First-principles data

* low-density a-InGaZnO4 containing one V_O, ρ = 4.75 g cm⁻³, independent structural model 3 with 168 atoms: HSE06 (relaxed in HSE06) + transition-state theory with r²SCAN prefactors (remark: a learned potential made the glass; not checked against measurements) log10 D (cm²/s) at 100 °C, E_F at the CBM, with trapping in charge state 0 -27.1, log10 D (cm²/s) at 200 °C, E_F at the CBM, with trapping in charge state 0 -21.3, log10 D (cm²/s) at 300 °C, E_F at the CBM, with trapping in charge state 0 -17.5, log10 D (cm²/s) at 400 °C, E_F at the CBM, with trapping in charge state 0 -14.9